According to LAK, Sn$_{4}$S$_{2}$TeSe$_{5}$ (space group Pm, #6) (remark: doubtful: it includes the strain energy of another functional's geometry) has a ΔH$_{mix}$ relative to Sn$_{2}$SSe$_{3}$ (P2/m) and Sn$_{2}$STe$_{3}$ (P2/m) of 9.324 meV/atom.